{"formula": "orthorhombic CsLi2BS3", "sg": "Pnma", "xc": "r²SCAN", "5p orbital population per Cs atom (occupied states)": 6.0, "barycentre of the filled part of the Cs 5p band referenced to the valence band edge Ev [eV]": -7.85, "2p orbital population per B atom (occupied states)": 2.3, "3p orbital population per S atom (occupied states)": 4.9, "barycentre of the filled part of the S 3p band referenced to the valence band edge Ev [eV]": -1.69}
{"formula": "triclinic Ag3Cu2Se4", "sg": "P-1", "xc": "r²SCAN", "4d orbital population per Ag atom (occupied states)": 9.7, "Ag 4d-band center vs. EF (occupied states) [eV]": -4.06, "3d orbital population per Cu atom (occupied states)": 9.6, "Cu 3d-band center vs. EF (occupied states) [eV]": -2.51, "4p orbital population per Se atom (occupied states)": 4.7, "Se 4p-band center vs. EF (occupied states) [eV]": -3.10}
{"formula": "monoclinic La3Pd2Sb4", "sg": "C2/m", "xc": "r2SCAN+rVV10", "5s orbital population per Sb atom (occupied states)": 1.5, "Sb 5s-band center vs. EF (occupied states) [eV]": -9.57, "5p orbital population per Sb atom (occupied states)": 3.5, "Sb 5p-band center vs. EF (occupied states) [eV]": -2.87}
{"formula": "BaPt3GeP", "sg": "Cmcm", "xc": "r²SCAN", "4p orbital population per Ge atom (occupied states)": 3.1, "Ge 4p-band center vs. EF (occupied states) [eV]": -3.58, "3p orbital population per P atom (occupied states)": 3.6, "P 3p-band center vs. EF (occupied states) [eV]": -5.62}
{"formula": "tetragonal Sc3Au2Ga", "sg": "P4/mmm", "xc": "r²SCAN", "4p orbital population per Ga atom (occupied states)": 2.6, "Ga 4p-band center vs. EF (occupied states) [eV]": -2.56}
{"formula": "BiInGeO5", "sg": "C2/c", "xc": "r²SCAN", "6s orbital population per Bi atom (occupied states)": 1.8, "barycentre of the filled part of the Bi 6s band referenced to the valence band edge Ev [eV]": -8.05, "6p orbital population per Bi atom (occupied states)": 1.3, "barycentre of the filled part of the Bi 6p band referenced to the valence band edge Ev [eV]": -3.17, "5s orbital population per In atom (occupied states)": 0.5, "barycentre of the filled part of the In 5s band referenced to the valence band edge Ev [eV]": -4.91}
{"formula": "rhombohedral Cs4SrCl6", "sg": "R-3c", "xc": "r2SCAN+rVV10", "5p orbital population per Cs atom (occupied states)": 6.0, "barycentre of the filled part of the Cs 5p band referenced to the valence band edge Ev [eV]": -5.82, "3p orbital population per Cl atom (occupied states)": 5.8, "barycentre of the filled part of the Cl 3p band referenced to the valence band edge Ev [eV]": -0.53}
{"formula": "tetragonal NiPd12In3", "sg": "P4/mmm", "xc": "r²SCAN", "5p orbital population per In atom (occupied states)": 1.9, "In 5p-band center vs. EF (occupied states) [eV]": -3.65}
{"formula": "trigonal PbYInCl6", "sg": "P-31c", "xc": "r2SCAN+rVV10", "5p orbital population per In atom (occupied states)": 0.7, "3p orbital population per Cl atom (occupied states)": 5.4, "barycentre of the filled part of the Cl 3p band referenced to the valence band edge Ev [eV]": -2.65}
{"formula": "rhombohedral AgBi2RhO6", "sg": "R3", "xc": "r²SCAN", "4d orbital population per Rh atom (occupied states)": 7.1, "barycentre of the filled part of the Rh 4d band referenced to the valence band edge Ev [eV]": -2.93, "2p orbital population per O atom (occupied states)": 4.9, "barycentre of the filled part of the O 2p band referenced to the valence band edge Ev [eV]": -3.86}
{"formula": "rhombohedral Sc8SbAs3Te4", "sg": "R-3m", "xc": "r²SCAN", "3d orbital population per Sc atom (occupied states)": 1.9, "Sc 3d-band center vs. EF (occupied states) [eV]": -2.85, "5s orbital population per Sb atom (occupied states)": 1.6, "Sb 5s-band center vs. EF (occupied states) [eV]": -10.10, "5p orbital population per Sb atom (occupied states)": 4.0, "Sb 5p-band center vs. EF (occupied states) [eV]": -3.13}
{"formula": "Rb2CdThSe4", "sg": "P2/m", "xc": "r2SCAN+rVV10", "4p orbital population per Rb atom (occupied states)": 6.0, "barycentre of the filled part of the Rb 4p band referenced to the valence band edge Ev [eV]": -10.66, "4d orbital population per Cd atom (occupied states)": 10, "barycentre of the filled part of the Cd 4d band referenced to the valence band edge Ev [eV]": -7.73, "6d orbital population per Th atom (occupied states)": 2.2, "5f orbital population per Th atom (occupied states)": 0.6}